Simulation summary

| Formula | Symmetry | Method | Lowest zone-center optical phonon frequency (negative if imaginary) [1/cm] |
|---|---|---|---|
| Ca₂TiGeO₆ | P4/mmm, No. 123 | CHGNet 0.3.0 (machine-learned potential) | -29.75 |